crystal; symmetry; system; theory; remark; result
Cs2CaCl2I2; I4/mmm; +3% strain along the [100] axis, no transverse cell relaxation; DFT-PBEsol; -; "energy relative to the unstrained cell 3.824 meV/atom; uniaxial stress, positive in tension 0.985 GPa"
Mg2SSe; I-42d; biaxial ε_∥ = -3%, (001) plane; DFT-r2SCAN; -; "energy relative to the unstrained cell 7.821 meV/atom; mean in-plane stress, positive in tension -1.769 GPa"
InAl3P2Sb2; Cm; +1.5% shear strain between [010] and [001]; SevenNet-0 (machine-learned potential); -; "energy relative to the unstrained cell 0.318 meV/atom; shear stress 0.254 GPa"
CaAl2O4; P21/m; -2.4% uniaxial strain along [100]; DFT-PBEsol; -; "energy relative to the unstrained cell 7.494 meV/atom; uniaxial stress, positive in tension -9.841 GPa"
YScAl2N4; C2/m; under biaxial strain of +2.4% in the (010) plane, other dimensions fixed; DFT-r2SCAN; -; "energy relative to the unstrained cell 15.53 meV/atom; mean in-plane stress, positive in tension 9.036 GPa"
BaSi2; P4332; biaxial ε_∥ = +1%, (111) plane; DFT-r2SCAN; -; "energy relative to the unstrained cell 2.116 meV/atom; mean in-plane stress, positive in tension 1.296 GPa"
monoclinic wolframite ScNbO4; -; -1% strain applied along the [001] axis; DFT-PBEsol; -; "energy relative to the unstrained cell 0.735 meV/atom; uniaxial stress, positive in tension -2.036 GPa"
Ag6AsPS8; Pm; -0.8% uniaxial strain along [100]; CHGNet 0.3.0 (machine-learned potential); -; "energy relative to the unstrained cell 0.029 meV/atom; uniaxial stress, positive in tension -0.069 GPa"
GaAlO2; R-3m; -1.2% strain applied along the [1-100] axis; DFT-HSE06; -; "energy relative to the unstrained cell 1.598 meV/atom; uniaxial stress, positive in tension -4.182 GPa"
cubic CaF2; -; -2% strain applied along the [110] axis; SevenNet-l3i5 (machine-learned potential); -; "energy relative to the unstrained cell 1.506 meV/atom; uniaxial stress, positive in tension -1.736 GPa"
CuV2O6; P-1; +1% strain applied along the [001] axis; MACE-MPA-0+D3(BJ) (machine-learned potential); -; "energy relative to the unstrained cell 0.215 meV/atom; uniaxial stress, positive in tension 0.565 GPa"
Mg2SeTe; I-42d; biaxial ε_∥ = +1.2%, (001) plane; DFT-PBEsol; -; "energy relative to the unstrained cell 0.920 meV/atom; mean in-plane stress, positive in tension 0.410 GPa"
CdHg3Te4; Amm2; sheared by +3.6% between the [001] and [100] axes; PET-MAD-S 1.6 (machine-learned potential); -; "energy relative to the unstrained cell 2.666 meV/atom; shear stress 0.691 GPa"
ScInN2; Pmmn; -1% strain applied along the [001] axis; DFT-PBEsol; -; "energy relative to the unstrained cell 1.173 meV/atom; uniaxial stress, positive in tension -3.009 GPa"
rock-salt BaO; Fm-3m; sheared by +1.5% between the [001] and [110] axes; DFT-PBEsol; -; "energy relative to the unstrained cell 0.489 meV/atom; shear stress 0.513 GPa"
Si2CN4; Aea2; sheared by +0.75% between the [001] and [100] axes; DFT-r2SCAN; -; "energy relative to the unstrained cell 0.206 meV/atom; shear stress 0.666 GPa"
B2 RhIn; -; biaxial ε_∥ = -2%, (001) plane; r2SCAN+rVV10; doubtful; energy relative to the unstrained cell -2.107 meV/atom
Rb2ZrClI3Br2; Cm; +1% strain applied along the [001] axis; DFT (LDA); -; "energy relative to the unstrained cell 0.221 meV/atom; uniaxial stress, positive in tension 0.230 GPa"
NaCl-type InAs; -; -1.5% strain applied along the [110] axis; GFN1-xTB (tight binding); -; "energy relative to the unstrained cell -0.387 meV/atom; uniaxial stress, positive in tension 0.251 GPa"
BaCaS2; R-3m; +1.6% biaxial strain in the (0001) plane, other dimensions held; DFT-PBEsol; -; "energy relative to the unstrained cell 4.587 meV/atom; mean in-plane stress, positive in tension 1.764 GPa"
InGaS3; Cmc21; -3% strain applied along the [100] axis; DFT (LDA); -; "energy relative to the unstrained cell 6.436 meV/atom; uniaxial stress, positive in tension -3.262 GPa"
pyroxene-type BiGaO3; -; +2.4% strain applied along the [001] axis; DFT-r2SCAN; -; "energy relative to the unstrained cell 1.747 meV/atom; uniaxial stress, positive in tension 1.677 GPa"
HfZr2TiO8; I-42m; biaxial ε_∥ = -1%, (001) plane; SevenNet-l3i5 (machine-learned potential); -; "energy relative to the unstrained cell 3.176 meV/atom; mean in-plane stress, positive in tension -4.514 GPa"
CuAu-type CuInS2; -; biaxial ε_∥ = +1%, (001) plane; WC; -; "energy relative to the unstrained cell 0.767 meV/atom; mean in-plane stress, positive in tension 0.757 GPa"